Calculated properties

MgHgZn2Te4 [P3m1], -2% biaxial strain in the (0001) plane; PBEsol (remark: without LO-TO splitting); top optical phonon: 282 cm⁻¹